HSE gives Ge on Al's site next to Zn on Al's site in α-Al2O3 (R-3c) (charge -1, spin 1/2, about C3 symmetry, nucleus: O with 2 Al at 1.83 Å, 1 Ge at 1.99 Å and 1 Zn at 2.22 Å, 1.99 Å from the atom with the most spin, mean of 3 alike) (remark: this charge is never the stable one) a Fermi contact hyperfine coupling a_iso of ¹⁷O of -57.6 MHz, an A_dip(¹⁷O) (A∥ = A_iso + 2A_dip) of -9.88 MHz, a ¹⁷O quadrupole coupling constant of 3.15 MHz, a η_EFG of 0.62, a N↑ − N↓ in the atom's Voronoi cell of 0.059 electrons and a PAW-sphere s spin population of the atom of 0.006 electrons.